First-principles data

* gas-phase reaction SnHBr2⁻ → SnBr2 + H⁻: ωB97M-V//ωB97X-D3(BJ) (remark: not checked against measurements) energy of dissociation at 0 K 3.65 eV